Simulation summary

## rhodium silicide (RhSi) (Pnma, No. 62), Ge-for-Si substitution, chemical potentials bounded by the elemental phases or spontaneous vacancy formation, competing compounds not considered
RPBE on r2SCAN geometries results
remark: not checked against measurements
solution energy (Rh-rich, Ge from bulk Ge): -0.95 eV
solution energy (Si-rich, Ge from bulk Ge): 0.63 eV

## elementary step RhCl(PF3)2* → RhCl(PF3)* + PF3* on Rh(111) at an Al precoverage of 11.4 nm⁻², in-plane cell area 1.57 nm²
rev-vdW-DF2 results
remark: this method missed its lab check on clean surfaces' barriers; the surface itself rearranges; counts from the reactant's rearranged layer; the top may be too high, as its layer is in a higher form than the reactant's; the search may have missed a lower arrangement of the layer; the clean surface's value is doubtful
energy of the transition state less that on the clean surface, both relative to the gas: -0.20 eV